Simulation summary

When CaZrFe4Si4 (P4/mmm) is calculated with r²SCAN, the magnitude of the Zr quadrupole coupling constant is 8.61 MHz, the highest nuclear quadrupole resonance frequency of zirconium is 2.58 MHz, the zz component of the Fe electric-field-gradient tensor in its principal axis system is 0.52 ×10²¹ V/m² and the (Vxx − Vyy)/Vzz at the Fe site is 0.08.

When Sr2MnPt3As4 (strontium manganese platinum arsenide) (P-4m2) is calculated with r²SCAN, the magnitude of the Mn quadrupole coupling constant is 7.31 MHz and the highest nuclear quadrupole resonance frequency of manganese is 2.19 MHz.

When SrCaGa intermetallic (Pnma) is calculated with r²SCAN, the magnitude of the Ca quadrupole coupling constant is 0.795 MHz, the highest nuclear quadrupole resonance frequency of calcium is 0.165 MHz, the zz component of the Ga electric-field-gradient tensor in its principal axis system is 1.93 ×10²¹ V/m², the (Vxx − Vyy)/Vzz at the Ga site is 0.53, the magnitude of the Ga quadrupole coupling constant is 7.97 MHz and the highest nuclear quadrupole resonance frequency of gallium is 4.17 MHz.

We ran r²SCAN on MgPdIn4 intermetallic (Cmcm) and found that its magnitude of the Pd quadrupole coupling constant is 26.1 MHz and its highest nuclear quadrupole resonance frequency of palladium is 7.53 MHz.

We ran r²SCAN on VNi2Pd (I4/mmm) and found that its magnitude of the Ni quadrupole coupling constant is 0.761 MHz, its highest nuclear quadrupole resonance frequency of nickel is 0.431 MHz, its zz component of the Pd electric-field-gradient tensor in its principal axis system is -9.42 ×10²¹ V/m², its (Vxx − Vyy)/Vzz at the Pd site is 0.04, its magnitude of the Pd quadrupole coupling constant is 150 MHz and its highest nuclear quadrupole resonance frequency of palladium is 45.1 MHz.

We ran r²SCAN on Sc2RuInC (scandium ruthenium indium carbide) (P4/mmm) and found that its magnitude of the Ru quadrupole coupling constant is 204 MHz, its highest nuclear quadrupole resonance frequency of ruthenium is 61.1 MHz, its zz component of the In electric-field-gradient tensor in its principal axis system is -9.07 ×10²¹ V/m², its (Vxx − Vyy)/Vzz at the In site is 0.00, its magnitude of the In quadrupole coupling constant is 169 MHz and its highest nuclear quadrupole resonance frequency of indium is 28.2 MHz.

We ran r²SCAN on Mg3Ni6Si2 (magnesium nickel silicide) (Im-3m) and found that its magnitude of the Ni quadrupole coupling constant is 13.4 MHz, its highest nuclear quadrupole resonance frequency of nickel is 6.73 MHz, its zz component of the Si electric-field-gradient tensor in its principal axis system is 6.66 ×10²¹ V/m² and its (Vxx − Vyy)/Vzz at the Si site is 0.00.

We ran r²SCAN+rVV10 on C14H15ClN2OPd (P-1) and found that its magnitude of the Cl quadrupole coupling constant is 16.9 MHz and its highest nuclear quadrupole resonance frequency of chlorine is 8.58 MHz.

When Ca4MgAl2 intermetallic (R-3m) is calculated with r²SCAN, the magnitude of the Al quadrupole coupling constant is 1.01 MHz and the highest nuclear quadrupole resonance frequency of aluminum is 0.304 MHz.

When MAX-phase Cr2GaN is calculated with r²SCAN, the magnitude of the Ga quadrupole coupling constant is 50.2 MHz, the highest nuclear quadrupole resonance frequency of gallium is 25.2 MHz, the zz component of the N electric-field-gradient tensor in its principal axis system is 0.66 ×10²¹ V/m², the (Vxx − Vyy)/Vzz at the N site is 0.14, the magnitude of the N quadrupole coupling constant is 0.327 MHz and the highest nuclear quadrupole resonance frequency of nitrogen is 0.257 MHz.

We ran r²SCAN on Ca2PdZn2P3 (calcium palladium zinc phosphide) (P63/mmc) and found that its magnitude of the Zn quadrupole coupling constant is 2.74 MHz and its highest nuclear quadrupole resonance frequency of zinc is 0.822 MHz.

When NaV2O4 (sodium vanadium oxide) (C2/c) is calculated with r²SCAN+U, the magnitude of the V quadrupole coupling constant is 5.43 MHz and the highest nuclear quadrupole resonance frequency of vanadium is 1.08 MHz.

When La2CoSnO6 (lanthanum cobalt tin oxide) (C2/m) is calculated with r²SCAN+U, the magnitude of the Co quadrupole coupling constant is 98.3 MHz, the highest nuclear quadrupole resonance frequency of cobalt is 20.5 MHz, the zz component of the Sn electric-field-gradient tensor in its principal axis system is -2.03 ×10²¹ V/m² and the (Vxx − Vyy)/Vzz at the Sn site is 0.66.

When BaCuSScTe2 (Cmcm) is calculated with r²SCAN+rVV10, the magnitude of the Cu quadrupole coupling constant is 8.37 MHz, the highest nuclear quadrupole resonance frequency of copper is 4.25 MHz, the zz component of the Sc electric-field-gradient tensor in its principal axis system is 0.60 ×10²¹ V/m², the (Vxx − Vyy)/Vzz at the Sc site is 0.70, the magnitude of the Sc quadrupole coupling constant is 3.22 MHz and the highest nuclear quadrupole resonance frequency of scandium is 0.653 MHz.

We ran r²SCAN+rVV10 on C12H14Cl2N2Pd (P-1) and found that its magnitude of the Cl quadrupole coupling constant is 36.9 MHz and its highest nuclear quadrupole resonance frequency of chlorine is 18.5 MHz.

We ran r²SCAN on NaBeCrSe3 (sodium beryllium chromium selenide) (Cmcm) and found that its magnitude of the Be quadrupole coupling constant is 0.267 MHz, its highest nuclear quadrupole resonance frequency of beryllium is 0.153 MHz, its zz component of the Cr electric-field-gradient tensor in its principal axis system is 3.70 ×10²¹ V/m², its (Vxx − Vyy)/Vzz at the Cr site is 0.29, its magnitude of the Cr quadrupole coupling constant is 13.4 MHz and its highest nuclear quadrupole resonance frequency of chromium is 6.81 MHz.